| compound | space group | experimental value | method | computed Eg^dir [eV] |
|---|---|---|---|---|
| pyrite-type RuS2 | Pa-3 | smallest direct gap = 1.85 eV | HSEsol | 2.30 |